First-principles data

r2SCAN gives the (130) face of Al2 Fe3 Si4 (Cmcm) (no spin) a surface energy γ of 2.2 J/m².
HSE06+D3 gives Cu1 I1 (Pnma) an enthalpy of formation of -0.2 eV/atom. Measurements on Cu1 I1 (cubic, F-43m) find a formation enthalpy of -68 kJ/mol (298 K).
r2SCAN gives the (11-1) surface of Cs4Li4Cu2Ga2Se5S3 (C2) a surface energy γ of 0.3 J/m².
r2SCAN predicts that Ba4Pb2Ga3Ta3O18 (Imm2) has a volumetric mass density of 8.58 g/cc, a formation energy ΔEcp relative to the most competing phases of 24 meV per atom and a cohesive energy (E_coh) of 5.96 eV/atom.
r2SCAN+rVV10 gives a neutral Bi vacancy in Bi2S3 (R-3m) a total magnetic moment change ΔM upon vacancy formation of 1 μB.
r2SCAN predicts that Zr4PdCuGe4P2S2 (I4/mmm) has a volume of 17 Å3/atom.
r2SCAN+U+rVV10 predicts that the (001) face of Al2 Cu1 O4 (I4_1/amd) (remark: may be polar) has a surface energy γ of 1.7 J/m².
r2SCAN gives BaPbIn2Ge8N14 (Cm) a volumetric mass density of 6.66 g/cc, a formation energy ΔEcp relative to the most competing phases of 37 meV per atom and a cohesive energy (E_coh) of 4.34 eV/atom.